{"formula": "a free-standing (110) film of 8 cation layers cut from tetragonal (P42/nmc) ZrO2", "case": "indexed on a 3.6 × 3.6 × 5.2 Å cell, with 2 H2O taken up on each face per 26 Å² cell", "xc": "PBEsol on r²SCAN+rVV10 geometries", "remark": "not checked against measurements", "energy with respect to the bulk monoclinic (P21/c) phase and isolated H2O at 0 K [meV per cation]": 18.2, "bulk energy of the parent phase with respect to monoclinic P21/c bulk [meV per cation]": 78.7}
{"formula": "non-crystalline In–Ga–Zn oxide with [In]:[Ga]:[Zn] = 1:1:4", "case": "In atom (bonded to 5 O; 3.69 Å from the defect) at interstitial H (charge -1; as H on metal; nearest metals Zn at 1.6 Å, Zn at 2.0 Å, Zn at 2.5 Å, Zn at 2.7 Å and Zn at 3.1 Å)", "xc": "r2SCAN", "remark": "not checked against measurements; a learned potential made the glass; usually not the lowest form at this charge; without the cell's charged background, about 0.2 eV higher per unit of positive charge; with the core hole its sign may differ", "initial-state indium 1s core-electron binding energy minus its mean value in the film without defects [eV]": -0.23, "ΔEB(In 1s, initial state) with respect to the same site in the defect-free cell [eV]": -0.28}
{"formula": "iridium silicide IrSi", "sg": "Pnma, no. 62", "case": "(110) face, outer planes as cut: Ir2/Si/Si/Ir2 at depths of 0.0/0.5/0.9/1.4 Å, axes: 5.6 × 3.3 × 6.3 Å", "xc": "optB88-vdW//rev-vdW-DF2", "remark": "not checked against measurements", "E_surf (at mid-range chemical potentials) [J/m2]": 2.4}
{"formula": "aluminum antimonide AlSb", "sg": "F-43m, no. 216", "case": "Si interstitial", "xc": "HSE06", "shortest Si–Al bond length, q = 0 [Å]": 2.50, "shortest Si–Al bond length, q = -2 [Å]": 2.33}